Simulation summary

Calculations on interstitial H near the interface of HfO2 on Ga-terminated GaAs(001) (5.4 Å into the GaAs from interface 2, the lower cation-terminated (001) face of GaAs against HfO2, bonded to 1 As + 1 Ga at charge +1, bonded to 1 Ga at charge -1) with TASK (remark: one site in one model; a metastable level in HSE06; its depth differs with its charge; the same calculation in HSE06 missed its lab check) yield a transition level above valence band of GaAs (0/-1) of 0.38 eV. With harmonic transition-state theory on rev-vdW-DF2, we obtain for the reaction Al(N(CH3)2)3* → Al(N(CH3)2)2* + N(CH3)2* on Al-terminated θ-CuAl2(001) precovered with 21.9 Cu per nm² (supercell area of 1.83 nm²) (remark: this method missed its lab check on clean surfaces' barriers; the layer has a lower arrangement that the search missed; the surface itself rearranges; the layer rearranges into a lower form than its reference; the layer is metastable; may be too fast, as any rise to the separated fragments isn't counted) a log10 of the reaction probability per collision from the gas (300 °C) of 0.0. Calculations on an O atom (neighbours Ga at 1.88 Å (which has 4 O), Ga at 1.95 Å (5 O), In at 2.09 Å (5 O)) in amorphous In-Ga oxide (In:Ga = 1:1) (defect-free, quenched sample 5, 1 eV broadening, energy scale calibrated to ZnO's measured peak) with r2SCAN with a full core hole (remark: not checked against measurements; a learned potential made the glass) yield a peak cross-section of the O K-edge absorption (1st of 3 peaks) of 1.36 Mb, a peak cross-section of the O K-edge absorption (2nd of 3 peaks) of 0.58 Mb and a peak cross-section of the O K-edge absorption (3rd of 3 peaks) of 0.63 Mb. Calculations on the reaction O-SiHMe2* + NH3 → O-SiMe2(NH2)* + H2 (co-reactant's ligand exchange; following O-H* + SiH2Me2 → O-SiHMe2* + H2; the grafted Si is bonded to one O of the surface) on α-cristobalite SiO2(101) with 4.9 single silanols per nm² (1.63 nm² cell) with transition-state theory on HSE06-D3(BJ)//r2SCAN+rVV10 with a ωB97M-V cluster correction (remark: r2SCAN+rVV10 missed its lab check on barriers) yield a log10 of the rate of crossing the barrier in s⁻¹ (from the gas at 1 Torr, per free site, 100 °C) of -10.9, a log10 of the rate of crossing the barrier in s⁻¹ (from the gas at 1 Torr, per free site, 200 °C) of -8.5, a log10 of the rate of crossing the barrier in s⁻¹ (from the gas at 1 Torr, per free site, 300 °C) of -7.0, a log10 of the rate of crossing the barrier in s⁻¹ (from the gas at 1 Torr, per free site, 400 °C) of -5.9, a log10 of the rate constant of crossing the barrier in s⁻¹ (from the adsorbed state, 100 °C) of -9.0 and a log10 of the rate constant of crossing the barrier in s⁻¹ (from the adsorbed state, 200 °C) of -4.8. With HSE06 on r2SCAN geometries, we obtain for a Ga atom (bonded to 4 O; 3.28 Å from the defect) at an O vacancy holding one H (charge +1; as H on metal; the missing O was bonded to 2 Ga and 1 Zn; nearest metals Zn at 1.7 Å, Ga at 1.8 Å, Ga at 3.1 Å, Ga at 3.3 Å and Ga at 3.3 Å) in amorphous GaZnO_x (Ga/Zn = 2/1) (remark: such values missed their lab check; a learned potential made the glass) a quadrupole coupling C_Q of ⁷¹Ga of 20.0 MHz. With DFT (r2SCAN), we obtain for an O atom (bonded to 4 In; 3.07 Å from the defect) at interstitial H (charge -1; as a hydroxyl; nearest metals In at 2.5 Å, In at 2.7 Å, In at 2.8 Å, In at 2.9 Å and In at 2.9 Å) in amorphous In$_{2}$O$_{3}$ (remark: such values missed their lab check; a learned potential made the glass; it may ionize in a larger cell; metals trap two of the electrons, and in HSE06 such forms are almost never as stable as charge +1; includes a lasting rearrangement of the glass) a quadrupole coupling C_Q of ¹⁷O of 4.60 MHz and a field-gradient asymmetry η of 0.67. With r2SCAN+rVV10, we obtain for the reaction C3H8(g) → CH(CH3)2* + H* (dissociative adsorption; CH(CH3)2 goes to the In adatom and H to the N rest atom) at an adatom and the nearest rest atom (bare In and bare N) on clean InN(000-1)-2×2 with In adatoms (1.30 nm² cell) a Bader charge of the reacting N atom at the transition state of -1.27 e, a Bader charge of the reacting In atom at the transition state of 0.97 e, a Bader charge of the reacting C atom at the transition state of -0.04 e and a Bader charge of the reacting H atom at the transition state of 0.21 e. With PBE0-D3(BJ)//ωB97X-D3(BJ), we obtain for the exchange reaction TiBr$_{4}$(g) + GeH$_{4}$(g) → TiHBr$_{3}$(g) + GeH$_{3}$Br(g) (remark: not checked against measurements) an activation enthalpy at 298 K (from separated reactants, singlet path) of 124.3 kJ/mol. Calculations on gaseous Fe(C7H6N)(C5H5) (C7H6N has SMILES N#CC[c-]1cccc1) (from the solid, SG P21/c, 4 formula units in the primitive cell) with rev-vdW-DF2 yield a dipole moment of 3.79 D, a lowest harmonic wavenumber of 36 cm-1 and a mean Fe-C bond length of 2.033 Å. Calculations on Zn-site Al neighboring a Zn-site vacancy in wurtzite zinc oxide (charge -1, C1 symmetry, local vibrational mode: the highest of 7 found about its light atoms, mainly a stretch of O-Al) with RPBE at r2SCAN's lattice (remark: its lab check passed, but had no case like this; the defect has a further local mode, which wasn't calculated) yield a harmonic wavenumber of 796 cm-1. Calculations on the reaction SiH3CH3* → CH3* + SiH3* on Si-terminated C54-TiSi2(111) precovered with 10.3 Cl per nm² (1.36 nm² cell) with rev-vdW-DF2 (remark: this method missed its lab check on clean surfaces' barriers; the layer has a lower arrangement that the search missed; the barrier may be too high, as the path starts above the reactants' lowest state; the surface itself rearranges; counts from the reactant's rearranged layer; the top may be too high, as its layer is in a higher form than the reactant's; may include a further rebuilding of the surface) yield an energy of the transition state relative to the gas-phase reactant of 2.47 eV. With r2SCAN+rVV10, we obtain for layered hexagonal (held flat) AlN with Mg on 12.5% of the cation sites and Hf on 12.5% of the cation sites, with the dopants confined to every second basal plane (fully relaxed Al$_{36}$Mg$_{6}$Hf$_{6}$N$_{48}$ supercell) an effective coordination number of N of 4.6 and a mean bond length of N of 1.992 Å. With DFT (r2SCAN), we obtain for Pt interstitial in a-HfO$_{2}$ (charge +1 e, most stable site in each amorphous cell, cell-averaged) (remark: a learned potential made the glass) a Bader charge of Pt of 0.38 e and a net spin moment of 1 μB. Calculations on an In atom (bonded to 7 O; to 6 O without the defect; 3.10 Å from the defect) at an O vacancy holding two H (charge +2; as one H on metal and a hydroxyl; the missing O was bonded to 1 In and 3 Zn; nearest metals Zn at 1.9 Å, Zn at 2.0 Å, In at 2.2 Å, Zn at 2.2 Å and Zn at 2.8 Å) in amorphous InZnO_x (In/Zn = 1/2) with LAK on r2SCAN geometries (remark: such values missed their lab check, which had only other elements; a learned potential made the glass) yield a quadrupole coupling C_Q of ¹¹⁵In of -179 MHz. With DD-PBE0 on HSE06 geometries, we obtain for B on Ga's site next to Mn on Ga's site in wurtzite GaN (space group P63mc) (charge -1, spin 5/2, about C1 symmetry, nucleus: Ga with 4 N at 1.91 to 1.96 Å, 3.25 Å from the atom with the most spin) (remark: the isotropic part lacks core polarization) an isotropic ⁶⁹Ga hyperfine coupling a of 10.1 MHz and an axial ⁶⁹Ga hyperfine coupling b (A∥ = a + 2b) of 0.60 MHz. With DFT (PBEsol), we obtain for Ag grain-boundary diffusion in the Σ = 11 (113)[1$\bar{1}$0] symmetric tilt GB of FCC Ir (remark: the same calculation in r2SCAN missed its lab check) a segregation energy from its most stable site in bulk Ir (negative if bound) of -0.43 eV. Calculations on gaseous FeCl(CO)2 (name: dicarbonylchloroiron) with binary-encounter-Bethe (BEB) theory on G0W0 levels//ωB97X-D3(BJ) (remark: not checked against measurements; a ground state's spin is unsure) yield a total electron-impact ionization cross section at 8 eV of 0.00426 Å², a total electron-impact ionization cross section at 10 eV of 0.183 Å², a total electron-impact ionization cross section at 12 eV of 0.814 Å², a total electron-impact ionization cross section at 15 eV of 2.12 Å², a total electron-impact ionization cross section at 20 eV of 4.40 Å² and a total electron-impact ionization cross section at 30 eV of 8.29 Å². Calculations on the reaction Zr(CH3NCH2)(N(CH3)2)3* → Zr(N(CH3)2)3* + CH3NCH2* on Al-terminated D023-ZrAl3(110) with rev-vdW-DF2 (remark: this method missed its lab check) yield an activation barrier from the adsorbed reactant of 0.89 eV. With r2SCAN+rVV10, we obtain for B2H6 adsorbed on bare Ti(0001) (coverage 0.84 per nm², reacted: split into BH2 (on Ti), BH3 (on Ti) and H (on Ti), 3 B-H bonds opened) (remark: this method missed its lab check; the slab's magnetism is unchecked; the slab's magnetism is probably much exaggerated) a reactive adsorption energy from the gas (negative if exothermic) of -4.70 eV. With r2SCAN+rVV10, we obtain for HBr at the OH-terminated Si(111) surface, one OH per topmost Si (coverage 0.87 per nm², reacted: split into Br (unbound) and H (on O), 1 Br-H bond opened) (remark: not checked against measurements; an idealized termination; other products may be lower) a reactive adsorption energy from the gas (negative if exothermic) of -0.64 eV. Calculations on an F atom (bonded to Si; one of 3 alike) of intact adsorbed SiF4 on fluorinated ($\bar{1}$11) face of monoclinic-phase HfO$_{2}$ carrying 18.3 fluorine atoms per square nanometer (coverage = 0.76/nm2) with r2SCAN ΔSCF on r2SCAN+rVV10 geometries (remark: its lab check passed, but had no case like this; the surface is metastable, as it has a lower form) yield a core-level F 1s binding energy (from the vacuum level of the adsorbate-free surface, calibrated to one measured line) of 694.14 eV. With r2SCAN + T-matrix, we obtain for Al-site Fe in α-alumina (space group No. 167) (charge state +2, 3 unpaired electrons) (remark: not checked against measurements; the defect's scattering is probably a little low; a charged defect's resonance can depend on the cell's size; leaves out scattering by the defect's spin or reorientation) a lowest resonant phonon-scattering frequency (sharp or broad, from the scattering phase shifts) of 10 THz. Calculations on the reaction cyclo[C(O)CCHCH2CHCCH2CH2]* → CCHCH2CHCCH2CH2CO* on Pt(111) with r2SCAN+rVV10//rev-vdW-DF2 (remark: the same calculation in rev-vdW-DF2 missed its lab check) yield an activation barrier from the adsorbed reactant of 0.92 eV. With r2SCAN on HSE06 geometries, we obtain for Zr-site Nb neighboring an O-site vacancy in monoclinic zirconia (space group No. 14) (charge 0, spin 1/2, on the O site with 4 Zr at a mean 2.21 Å, about C1 symmetry, nucleus: Zr with 6 O at 2.03 to 2.31 Å, 3.35 Å from the atom with the most spin) a net spin on the atom (in its Voronoi cell) of 0.004 electrons. Calculations on an O atom (bonded to 1 Ga and 2 Zn at 1.81 to 1.93 Å) in amorphous GaZnO_x (Ga/Zn = 1/2) (melt-quench model no. 5, without defects) with DFT (r2SCAN) (remark: such values missed their lab check; a learned potential made the glass) yield a quadrupole coupling C_Q of ¹⁷O of 4.12 MHz and a field-gradient asymmetry η of 0.27. With binary-encounter-Bethe (BEB) theory on Hartree-Fock orbitals with an ωB97M-V threshold, we obtain for gaseous W(CO)5(py) (name: pentacarbonyl(pyridine)tungsten) (remark: not checked against measurements; its ionization threshold is unsure) a peak total electron-impact ionization cross section of 29.9 Å² and an electron energy at the peak of the ionization cross section of 84 eV. With ωB97M-V//ωB97X-D3(BJ), we obtain for the gas-phase dissociation SnH3(hmds)⁺ → SnH2(hmds) + H⁺ (hmds: bis(trimethylsilyl)amido) (remark: not checked against measurements) a dissociation energy at 0 K of 8.63 eV. With r2SCAN+rVV10, we obtain for the reaction B-N + CH3OH → B-OCH3 + H-N of one molecule with one B-N bond in H-containing amorphous SiBCN (8 at.% H, simulated as Si$_{28}$B$_{24}$N$_{54}$C$_{8}$H$_{10}$) (mean of representative bonds, n = 3) (remark: barely checked against measurements; the glass is a bond-switching model; this glass's gap and easiest reactions may be those of defects; probably about 0.2 eV too low, to judge by coupled cluster on molecules; many such bonds gave no path; at some sites the attacked bond doesn't fully break; at some sites the H passes by way of another atom) a transition-state energy (relative to the free gas and the empty glass) of 1.35 eV and an activation barrier (from the molecule's lowest state beside the bond) of 2.12 eV. Calculations on HF-mediated Si–O bond scission in the SiO$_{2}$ model cluster SiF$_{3}$-OSi(OH)$_{3}$ in water (1 additional explicit water molecule(s), etchant 1 mol/L, associative pathway) with B3LYP-D4/C-PCM (remark: this method missed its lab check; rough, as its top isn't a saddle) yield a Gibbs energy rise at 25 °C (between the two points that set ωB97M-V's barrier) of 55.5 kJ/mol. Calculations on an ordered monolayer of the phosphonic acid C4H11O3P (R-PO(OH)2 → RPO3H* + H*, R = butyl, H* on a surface anion) on clean AlN(10$\bar{1}$0) surface (Γ = 2.59 molecules nm⁻², 2/cell) with BEEF-vdW on rev-vdW-DF2 geometries (remark: this kind of calculation missed its lab check; such changes were mostly too negative; protons moved, so the layer isn't quite the equation's product) yield a change in work function on coating (the step in the vacuum level, with no band bending) of 1.12 eV. With r2SCAN+rVV10, we obtain for a top Mg atom (originally bonded to 5 Cl) carrying 2 tfac (the surface has 2 Cl fewer; tfac = trifluoroacetylacetonate) on MgCl2(10-14) (1.56 nm² cell) a Bader charge of the Mg atom of 1.76 e, a total Bader charge of the ligands of -1.83 e, an outward displacement of the Mg atom of 0.32 Å, a length of the Mg atom's shortest bond to the surface of 2.46 Å and a number of the Mg atom's remaining bonds to the surface of 3. Calculations on gaseous SnCl(OH)2 (name: chlorodihydroxotin) with G0W0@ωB97X-D3(BJ)//ωB97X-D3(BJ) (remark: not checked against measurements) yield a binding energy of occupied level 1 (counted from the highest, with levels of like energy grouped) of 9.5 eV, a binding energy of occupied level 2 (counted from the highest, with levels of like energy grouped) of 11.8 eV, a binding energy of occupied level 3 (counted from the highest, with levels of like energy grouped) of 11.8 eV, a binding energy of occupied level 4 (counted from the highest, with levels of like energy grouped) of 12.2 eV, a binding energy of occupied level 5 (counted from the highest, with levels of like energy grouped) of 12.2 eV and a binding energy of occupied level 6 (counted from the highest, with levels of like energy grouped) of 12.6 eV.